Simulation summary

Compound & System & Theory & Remark & net Bader charge of the tin atom in the ground state [e] & Bader charge on Sn in the core-hole state, including the charge of the hole [e] & Increase in the adsorbate's Bader electron population with the core hole (an overestimate of the charge transfer) \\
\hline
bare wurtzite ZnO(10-10) surface & Sn atom (in C6H18N3Sn; bonded to 3 N, and to 2 O of the surface) of the adsorbed product of the step Sn(NMe2)4 → Sn(NMe2)3* + NMe2*, coverage 0.75 per nm² & r²SCAN on r²SCAN+rVV10 geometries & the product may have lower forms & 2.20 & 2.38 & 0.36 \\